DFT results

Sc2AgRh (P4/mmm) by WC (remark: doubtful: it includes the strain energy of another functional's geometry) → excess enthalpy over a mechanical mixture of Pm-3m ScRh and Pm-3m ScAg 52.80 meV/atom
Sc4Ag3Rh (Im-3m, #229) by WC (remark: doubtful: it includes the strain energy of another functional's geometry) → excess enthalpy over a mechanical mixture of Pm-3m ScRh and Pm-3m ScAg 36.30 meV/atom